DFT results

Formula; Symmetry; Theory; Undoped Seebeck coefficient with scattering by density of states (600 K) [μV/K]
PtGeSe3; C2/m; HSE06+SOC; -939